ZrGe2F8 in C2/m
functional: r2SCAN+rVV10 shifted to the HSE06 gap
photon energy at which the direct absorption coefficient reaches 1 μm⁻¹: 5.77 eV
computed onset–gap separation (E_onset − E_gap): 0.12 eV
photon energy at which the direct absorption coefficient reaches 10 μm⁻¹: 5.82 eV
direct-transition absorption coefficient α(589 nm): 0.00 per μm
maximum theoretical PV efficiency for a 0.5-micrometer-thick absorber (direct absorption only): 0.0 %

C10H16CdN6NiO2 in C2/c
functional: r2SCAN+rVV10
principal EFG component Vzz at the Cd site: -4.48 ×10²¹ V/m²
Cd quadrupolar asymmetry parameter ηQ: 0.24
principal EFG component Vzz at the Ni site: -3.98 ×10²¹ V/m²
Ni quadrupolar asymmetry parameter ηQ: 0.02
Ni NQCC (absolute value): 15.6 MHz
highest Ni NQR frequency: 7.79 MHz

La2Mg6In3 in P-62m
functional: r²SCAN
principal EFG component Vzz at the La site: -3.69 ×10²¹ V/m²
La quadrupolar asymmetry parameter ηQ: 0.00
La NQCC (absolute value): 18.4 MHz
highest La NQR frequency: 3.93 MHz
principal EFG component Vzz at the In site: -6.99 ×10²¹ V/m²
In quadrupolar asymmetry parameter ηQ: 0.34

La6CoRu2 in P21/c
functional: r²SCAN
5d-projected electron count per La site in the occupied bands: 2.2
La 5d-band center vs. EF (occupied states): -1.74 eV
4f-projected electron count per La site in the occupied bands: 0.2
La 4f-band center vs. EF (occupied states): -1.61 eV
3d-projected electron count per Co site in the occupied bands: 7.9
Co 3d-band center vs. EF (occupied states): -1.69 eV